DFT results

When Li2NbSbO6 (R3, no. 146) (R3 order with 54% unlike pairs) is calculated with LDA, the cell volume per atom is 11.1 A^3/atom.

We ran GW (G₀W₀@PBEsol) on GaAlN2 (P3m1, no. 156) and found that its calculated bandgap energy is 4.32 eV.

When TaTiC2 (R-3m, no. 166) is calculated with GGA-PBE, the unit-cell edge length a is 3.123 Å, the unit cell dimension c is 15.24 Å, the ρ is 9.780 g/cm^3, the mean distance to the closest neighbouring atom is 2.200 Å, the shortest bond length from Ti to its first coordination sphere is 2.195 Å and the maximum first-shell Ti–neighbour separation r_max is 2.195 Å.

We ran GGA-PBE on KLiTa2O6 (R3m, no. 160) and found that its electron effective mass is 0.64 m_e.